Simulation summary

| formula | symmetry | system | functional | remark | surface energy [J/m²] |
|---|---|---|---|---|---|
| Y5PtS4 | I4/mmm | (100)-oriented surface, 5.9 Å film | vdW-DF-cx | doubtful: it includes the strain energy of another functional's geometry | 1.47 |
| Zr5RuCo4 | P4/mmm | (110)-oriented surface, 6.7 Å film | MACE-MPA-0 (machine-learned potential) | - | 1.60 |
| TaWMo4 | Cmmm | (100) surface, 4.5 Å film | PET-OMat-S (machine-learned potential) | - | 2.73 |
| VRu2Ga | Fm-3m | (110) surface, 6.3 Å film | optB88-vdW | doubtful: it includes the strain energy of another functional's geometry | 2.46 |